DFT results

Task: estimate the DFT (r2SCAN) result for Mn$_4$SiSe$_2$ [I4/mmm].
Answer: bulk modulus 22 GPa